Au4Tl3 (R-3m) by r2SCAN => net magnetic moment μ 0.00 μ_B/atom
Ta3Si2 (P4/mbm) by r2SCAN => net magnetic moment μ 0.00 μ_B/atom
zirconium(IV) oxide (P-421m) by r2SCAN => net magnetic moment μ 0.00 μ_B/atom
Li2Al2Si (I41/amd) by r2SCAN => net magnetic moment μ 0.00 μ_B/atom
Sr2BN2Br (R-3m) by optB86b-vdW => net magnetic moment μ 0.00 μ_B/atom
MoAlB MAB phase by r2SCAN+rVV10 => net magnetic moment μ 0.00 μ_B/atom
RbBa3Bi4O12 (R-3c) by r2SCAN => net magnetic moment μ 0.00 μ_B/atom
Li5Tl2Pb4 (Immm) by r2SCAN+rVV10 => net magnetic moment μ 0.00 μ_B/atom
Ge4H4Se (Pm) by optB86b-vdW => net magnetic moment μ 0.00 μ_B/atom
CuGe2P2 (I-4) by PBEsol => net magnetic moment μ 0.00 μ_B/atom
RbAg(IO3)4 (P1) by r2SCAN => net magnetic moment μ 0.00 μ_B/atom
Na2GeS3 (Pnma) by r2SCAN => net magnetic moment μ 0.00 μ_B/atom
niobium(IV) oxychloride (Pmn21) by r2SCAN+rVV10 => net magnetic moment μ 0.00 μ_B/atom
Mg2Ni (I4/mcm) by r2SCAN => net magnetic moment μ 0.00 μ_B/atom
Ba3Sr2Ge3 (P1) by r2SCAN => net magnetic moment μ 0.00 μ_B/atom
β-In2Se3 (R-3m) by rev-vdW-DF2 => net magnetic moment μ 0.00 μ_B/atom
BiSb3O6 (P-1) by r2SCAN+rVV10 => net magnetic moment μ 0.00 μ_B/atom
YRu2Ga2B (P4/mmm) by r2SCAN => net magnetic moment μ 0.00 μ_B/atom
Zr3Co2Pd (P4/mmm) by r2SCAN => net magnetic moment μ 0.00 μ_B/atom
BaPd2Ge (Pmmn) by r2SCAN => net magnetic moment μ 0.00 μ_B/atom
BaZr(AsO4)2 (C2/m) by r2SCAN+rVV10 => net magnetic moment μ 0.00 μ_B/atom
La7RuPt2 (Cmc21) by PBEsol => net magnetic moment μ 0.00 μ_B/atom
ErNb4C5 (I4/m) by r2SCAN (remark: 4f moments left out) => net magnetic moment μ 0.00 μ_B/atom
spinel SnGe2N4 by r2SCAN => net magnetic moment μ 0.00 μ_B/atom
NaBBr4 (P21/m) by r2SCAN+rVV10 => net magnetic moment μ 0.00 μ_B/atom
BaSbO3Se (R-3) by r2SCAN => net magnetic moment μ 0.00 μ_B/atom
GaGeS (R-3m) by r2SCAN => net magnetic moment μ 0.00 μ_B/atom
CaAgF3 (R-3) by r2SCAN+rVV10 => net magnetic moment μ 0.00 μ_B/atom
MgAlBO4 (Pnma) by r2SCAN+rVV10 => net magnetic moment μ 0.00 μ_B/atom
HfTiMo2 (Fm-3m) by r2SCAN => net magnetic moment μ 0.00 μ_B/atom
SrFe2P2 (I4/mmm) by r2SCAN+rVV10 => net magnetic moment μ 0.00 μ_B/atom
Hf2Ti2Nb3H (I-4m2) by r2SCAN => net magnetic moment μ 0.00 μ_B/atom